formula & case & method & remark & result \\
\hline
C5H5 adsorbed on Ni(111) & slab area 1.32 × 10⁻¹⁴ cm² per cell & optB88-vdW//rev-vdW-DF2 & not checked against measurements & mean formation energy per adsorbate (0.8 per nm², against CH4(g) and H2(g)) 4.22 eV; mean formation energy per adsorbate (1.5 per nm², against CH4(g) and H2(g)) 4.29 eV; mean formation energy per adsorbate (2.3 per nm², against CH4(g) and H2(g)) 4.34 eV; mean formation energy per adsorbate (3.0 per nm², against CH4(g) and H2(g)) 4.46 eV \\
5-layer stack of BN in Ab Bc Cb Ba Ab stacking & bottom-up stacking notation, uppercase anions & HSE06 on r2SCAN+rVV10 geometries & not checked against measurements & conduction band minimum relative to the vacuum above (at M) -0.991 eV; share of the conduction band minimum on layer 1 from the bottom 3 %; share of the conduction band minimum on layer 2 from the bottom 12 %; share of the conduction band minimum on layer 3 from the bottom 28 %; share of the conduction band minimum on layer 4 from the bottom 36 %; share of the conduction band minimum on layer 5 from the bottom 21 % \\
polar orthorhombic (Pca21) Hf0.5Zr0.5O2 with V on 6.25% of the cation sites and N on 3.12% of the anion sites & stress-free, one quasi-random Hf15Zr15V2O62N2 cell, uniform polarization reversal through the tetragonal structure & PBEsol & the same calculation in r2SCAN+rVV10 missed its lab check; real films switch at far lower fields & intrinsic coercive field from the path's steepest slope (forward) 11.1 MV/cm; intrinsic coercive field from the path's steepest slope (backward) 15.6 MV/cm \\
F-covered Al(111) at a coverage of 7.3 F atoms/nm², starting from the clean surface & reaction 1/2 F2(g) → F(surface), periodic surface cell, 0.83 nm² in area & RPBE//r2SCAN+rVV10 & r2SCAN+rVV10 missed its lab check; a rebuilt layer, which a real surface needn't reach & mean reaction energy (from zero up to this coverage) -4.08 eV; mean reaction energy (from 4.8 per nm² up to this coverage) -4.12 eV \\